Calculated properties

We ran HSE06 on the triclinic Sr2P4O12·6H2O (001) surface (P-1) (H termination above O, H, H and O, from the bulk band edges) and found that its ionization potential is 8.30 eV.
When the (01-12) surface of Nb2O3 (R-3) (ending in NbO (out of NbO2) over O (out of NbO2) and NbO, from the bulk band edges) is calculated with HSE06, the ionization potential is 3.38 eV.
When the monoclinic HfS3 (10-1) surface (P2_1/m) (half a plane of S termination above Hf, half a plane of S and S, from the bulk band edges) is calculated with r2SCAN+rVV10, the ionization potential is 5.93 eV.
We ran HSE06 on the α-Ba2ZrF8 (100) surface (Ba termination above 2 F, from the bulk band edges) and found that its ionization potential is 8.90 eV.
When the monoclinic GeBr2F10 (011) surface (P2_1/c) (F (out of 3 F) termination above F, Br, F, F, 2 F (out of 3 F) and BrF, from the bulk band edges) is calculated with r2SCAN+rVV10, the ionization potential is 8.65 eV.
When the hexagonal KZnSb (0001) surface (P6_3/mmc) (half a plane of K termination above ZnSb, from the bulk band edges) is calculated with r2SCAN+rVV10 (remark: The ionisation energy lies outside the usual range, so it may be wrong), the ionization potential is 1.46 eV.
We ran HSE06 on the trigonal Mg2SeS (10-10) surface (P3m1) (MgS termination above MgSe, from the bulk band edges) and found that its ionization potential is 6.61 eV.
We ran r²SCAN on the rhombohedral V2Fe3Ge2 (01-12) surface (R3m) (2 V termination above 2 Fe, from the bulk band edges) and found that its ionization potential is 3.92 eV.
When the antiperovskite K3AuO (100) surface (half a plane of KAu termination above K2O, from the bulk band edges) is calculated with r2SCAN+rVV10, the ionization potential is 2.67 eV.
We ran r2SCAN+rVV10 on the trigonal GeAs4Se7 (10-12) surface (P-3m1) (Se termination above AsSe, from the bulk band edges) and found that its ionization potential is 5.03 eV.
We ran HSE06 on the triclinic CuIrF6 (111) surface (P-1) (half a plane of F termination above 2 F and CuIr, from the bulk band edges) and found that its ionization potential is 8.61 eV.
We ran r2SCAN+rVV10 on the (111) surface of Nb(S2)(P2S6) (Cmce) (ending in S over 2 S, from the bulk band edges) and found that its ionization potential is 5.72 eV.